ZrPdSn(001) surface [Pnma], 11.8 Å thick layer / r2SCAN / calculated E_gap: 0.00 eV
KBiTe2(10-10) surface [R-3m], 3.9 Å thick layer / r2SCAN / calculated E_gap: 0.00 eV
ZrTiB [Cm] / PBEsol / calculated E_gap: 0.00 eV
CrCu8(110) surface [I4/mmm], 10.8 Å thick layer / HSE06 / calculated E_gap: 0.00 eV
Sc6NiGa5(010) surface [Cmmm], 20.8 Å thick layer / PBEsol / calculated E_gap: 0.00 eV
CsKZn2As2(11-20) surface [P-3m1], 8.4 Å thick layer / HSE06 / calculated E_gap: 1.72 eV
Sn4Zn4Te5Se3 [Cmm2] / vdW-DF3-opt2 / calculated E_gap: 0.00 eV
Sc2ZrN3(10-10) surface [P-3m1], 11.0 Å thick layer / HSE06 / calculated E_gap: 0.00 eV
Na2PdH6 [Fm-3m], (111) surface, 16.7 Å film / HSE12s / calculated E_gap: 4.08 eV
FrCrSe2, (11-20) thin film, thickness t ≈ 8 Å (ordered-cell indices), Na substitution at the outermost Fr sites / HISS / calculated E_gap: 1.25 eV
ZnCd3Hg2S4Se2 [P1] / sX-LDA / calculated E_gap: 1.03 eV
SrCa2Al(110) surface [P4mm], 8.2 Å thick layer / PBEsol / calculated E_gap: 0.00 eV
MoRhCo2(11-20) surface [P3m1], 4.0 Å thick layer / PBEsol+DMFT / calculated E_gap: 0.00 eV
In4SbAs3Sn4S4 [R3m] / HSE06 / calculated E_gap: 0.00 eV
BaPdSn3, (100) thin film, approximately 10 Å thick, with Au on the outermost Pd sites / HISS+SOC / calculated E_gap: 0.00 eV
Mg3IrAu2 [P4/mmm] / r2SCAN+SOC / calculated E_gap: 0.00 eV
Sn2OFBr [Cmme] / r2SCAN / calculated E_gap: 1.97 eV
Pd2Te3(11-20) surface [R-3], 10.6 Å thick layer / BEEF-vdW / calculated E_gap: 0.00 eV
HfTa3 [P4/mmm] / HSE06 / calculated E_gap: 0.00 eV
LaSn, (001) thin film, roughly 13 angstroms thick / HSEsol / calculated E_gap: 0.00 eV
LaRhGe [I41md], (110) surface, 4.6 Å film / HISS+SOC / calculated E_gap: 0.00 eV
Pt3Sn2SeS9 [Cm], two-dimensional crystal, N = 2 layers / HSE06+D3(BJ) / calculated E_gap: 1.85 eV
thorium brannerite (ThTi2O6) / HSE06 / calculated E_gap: 4.68 eV
Ti2CuH2(100) surface [I4/mmm], 7.8 Å thick layer / PBEsol / calculated E_gap: 0.00 eV